Simulation summary

## HfTiO4 (I-4m2), +1.5% biaxial strain in the (110) plane, other dimensions held
RPBE results
remark: doubtful
hole conductivity effective mass (directional harmonic mean): 2.987 m₀

## tetragonal Cu₂NF (P-4m2), +1.2% [110] uniaxial strain
LDA results
DOS within ~0.2 eV of E_F: 0.329 states/eV per atom
avg. Fermi velocity v_F: 3.504 10⁵ m/s